Simulation summary

Crystal & Space group & System & Theory & Remark & Result \\
\hline
TaMo2S3Se3 & Cm & - & rVV10 & - & density of states within about 0.2 eV of the Fermi energy 0.342 states/eV per atom \\
nickel germanide & I4/mmm & - & LDA & - & density of states within about 0.2 eV of the Fermi energy 0.446 states/eV per atom; Fermi-surface average of v_F 5.942 10⁵ m/s; relative energy vs. the P213 polymorph -7.39 meV/atom \\
vanadium dioxide(R) & - & ε_[110] = -0.75%, uniaxial & PBEsol & - & density of states within about 0.2 eV of the Fermi energy 0.502 states/eV per atom; spin polarization ratio near the Fermi energy 83.79 %; max. atomic spin moment m_s 0.869 μ_B; E_strain 0.790 meV/atom; uniaxial stress (tension positive) -3.621 GPa \\
Pt7Al & Fm-3m & P = 2 GPa & WC & doubtful & density of states within about 0.2 eV of the Fermi energy 1.078 states/eV per atom \\
Mn5Fe4Rh & P4/mmm & - & PBEsol & - & density of states within about 0.2 eV of the Fermi energy 1.119 states/eV per atom; spin polarization ratio near the Fermi energy 59.90 %; max. atomic spin moment m_s 2.619 μ_B; MCA energy (positive for easy-axis anisotropy) 0.010 meV/atom; uniaxial magnetocrystalline anisotropy constant K_u (positive for easy axis) 0.147 MJ/m³; orbital magnetic moment μ_L of the most magnetic species 0.015 μ_B \\
PbSi7C2 & Cm & - & LAK & - & density of states within about 0.2 eV of the Fermi energy 0.022 states/eV per atom \\
Ni5PbAs & P4/mmm & - & optB88-vdW & - & density of states within about 0.2 eV of the Fermi energy 0.651 states/eV per atom \\
TaRh2Al5 & I4/mmm & - & HSE06 & - & density of states within about 0.2 eV of the Fermi energy 0.116 states/eV per atom; Hill shear modulus 103.2 GPa; E_VRH 255.7 GPa; elastic stiffness c11 291.9 GPa; elastic stiffness c12 99.23 GPa; elastic stiffness c13 105.7 GPa \\
Mo3W3Si2 & R32 & +2% biaxial strain in the (0001) plane & PBEsol+SOC & - & density of states within about 0.2 eV of the Fermi energy 0.485 states/eV per atom \\
TaNb2W4Ru & R-3m & - & LDA & - & density of states within about 0.2 eV of the Fermi energy 0.628 states/eV per atom \\
Ag5Zn3 & P2/m & - & AM05 & - & density of states within about 0.2 eV of the Fermi energy 0.247 states/eV per atom \\
Ca2Co3Cd & R-3m & magnetic ordering: UUD & HISS & - & density of states within about 0.2 eV of the Fermi energy 0.343 states/eV per atom; spin polarization ratio near the Fermi energy 12.41 %; max. atomic spin moment m_s 1.920 μ_B \\
Ni2CuAl3 & P3m1 & cell parameters taken from Ni2AgAl3 & HSE03 & - & density of states within about 0.2 eV of the Fermi energy 0.310 states/eV per atom \\
Pt3Mn4 & R3 & - & PBEsol & not the ground state & density of states within about 0.2 eV of the Fermi energy 1.047 states/eV per atom; spin polarization ratio near the Fermi energy 30.67 %; Hill shear modulus 62.49 GPa; E_VRH 164.5 GPa; elastic stiffness c11 267.6 GPa; elastic stiffness c12 114.3 GPa \\
Au5Zn3 & P4/mmm & P = 10 GPa & PBEsol & - & density of states within about 0.2 eV of the Fermi energy 0.231 states/eV per atom \\
yttrium hexaboride & Pm-3m & (110) in-plane biaxial strain of -1% & vdW-DF-cx & - & density of states within about 0.2 eV of the Fermi energy 0.121 states/eV per atom \\